magnesium scandium selenide in P-42m by DFT (r2SCAN) => bulk modulus 29 GPa
rock-salt zirconium mononitride by v2-sregTM => density of states within about 0.4 eV of the Fermi level 0.319 states/eV per atom
HfZrN in P2/m by DFT (r2SCAN) => volume 15.9 Å³/atom
Cs2PdNiH6 in P-3m1 by DFT (r2SCAN) => volume 16.8 Å³/atom
Na2In2SiS6 in Cc by hybrid DFT (HSE06) => calculated widest gap near the Fermi level 3.483 eV, calculated gap between filled and empty levels 3.483 eV; vs lab value: band gap = 3.27 eV (monoclinic)
HfZr6N7 in I4/mmm by PET-OMAD-S (machine-learned potential) => bulk modulus 246 GPa
CaLaPd2As2 in P-3m1 by DFT (r2SCAN) => lattice constant a 4.311 Å, lattice constant c 8.160 Å
ordered Rb0.5Li0.5Br (100) in Immm, thickness t = 6.4 Å by HISS => calculated smallest direct gap 5.239 eV
Ba2Cu3O5 in Immm by DFT (r2SCAN) => formation energy -1.58 eV/atom
KH2N in P21212, neutral N vacancy, 32-atom cell, from the pure elements by hybrid DFT (HSE06) (remark: doubtful: it includes the strain energy of another functional's geometry) => formation energy 2.82 eV
Sr3Pd in Cmcm, Ca substituting for Sr (14-fold site), 1 in 18 by r²SCAN+SOC (remark: doubtful: it includes the strain energy of another functional's geometry) => substitution energy -0.01 eV
Nb2Mo2CN3 in P3m1, vanadium replacing Nb (site 2 of 2), 12.5% V substitution by DFT (r2SCAN) => density of states within about 0.4 eV of the Fermi level 0.420 states/eV per atom